DFT results

Task: estimate the SCAN result for a neutral Nb-on-Si antisite (Nb_Si) (site 2 of 2) in Ti2TaNbSi4 [Pmmm] (32-atom supercell, elemental reference states) (remark: doubtful: it includes the strain energy of another functional's geometry).
Answer: formation energy 1.09 eV

Task: estimate the PBE result for the neutral Si vacancy (V_Si) (8-fold site) in NiPdSi2 [P21/m] (32-atom supercell, elemental reference states).
Answer: formation energy 1.18 eV

Q: What does LDA give for the neutral N vacancy (V_N) in ZrN [I4/mmm] (Zr-rich chemical potentials, 32 atoms per supercell, biaxial ε∥ = -0.75% in (001)) (remark: doubtful: it includes the strain energy of another functional's geometry)?
A: The formation energy is -0.38 eV.

Task: estimate the r²SCAN result for a neutral Al vacancy (site 2 of 3) in MoAl5 [P6322] (48-atom cell, Al-rich) (remark: doubtful).
Answer: formation energy 2.03 eV

Q: What does PBE give for the neutral Si vacancy (V_Si) (next to 3 Si and 1 Sn) in ordered Sn0.125Si0.875 [P-43m] (Si-rich case, periodic cell with 32 atoms)?
A: The formation energy is 2.32 eV.

Q: What does r²SCAN give for the neutral S vacancy (V_S) (site 3 of 7) in ordered SnS1.75Se0.25 [P1] (24-atom supercell, elemental reference states) (remark: doubtful: it includes the strain energy of another functional's geometry)?
A: The formation energy is 1.83 eV.

Q: What does PBEsol give for neutral N in an interstitial position (N_i) in bcc Mo (32-atom supercell, elemental reference states) (remark: doubtful)?
A: The formation energy is 0.35 eV.

Q: What does r²SCAN give for neutral Cu in an interstitial position (Cu_i) in Se [P3121] (27-atom supercell, elemental reference states) (remark: doubtful: it includes the strain energy of another functional's geometry)?
A: The formation energy is 1.68 eV.

Q: What does PET-OMat-S (machine-learned potential) give for the neutral Pt vacancy (V_Pt) in L11 PdPt (Pd-rich case, periodic cell with 32 atoms)?
A: The formation energy is 1.18 eV.

Task: estimate the PBEsol result for a neutral P vacancy in MgGeP2 [I-42d] (32-atom cell, from the pure elements) (remark: doubtful: it includes the strain energy of another functional's geometry).
Answer: formation energy 2.13 eV

Task: estimate the LDA result for neutral F in an interstitial position (F_i) in type-VIII clathrate Si (46-atom supercell, elemental reference states).
Answer: formation energy -2.49 eV

Task: estimate the PBE+D3 result for a neutral Ga-on-Al antisite (Ga_Al) (site 3 of 3) in ordered Ga0.625Al0.375As [P3m1] (48-atom supercell, elemental reference states) (remark: doubtful: it includes the strain energy of another functional's geometry).
Answer: formation energy 0.28 eV